First-principles data

DFT (r2SCAN) predicts that a (1 1 -1)-oriented surface of ScNb2O6 (space group P2_1/c, #14) (terminated by 3 O over Sc2Nb4O6) has a work function of 4.41 eV.
DFT (r2SCAN) gives a (1 1 0)-oriented surface of HfTiN (space group Cmmm, #65) (terminated by a half-occupied layer of Ti over N) a work function of 3.35 eV.
DFT (r2SCAN) gives a (01-12)-oriented surface of Ta4C3 (space group R3m, #160) (terminated by Ta over Ta and 2 C) a work function of 4.30 eV.
DFT (r2SCAN) gives a (1 1 2)-oriented surface of Mg2In3Sn3 (space group Pmmm, #47) (terminated by Mg2In3Sn3 over Mg2In3Sn3) a work function of 3.96 eV.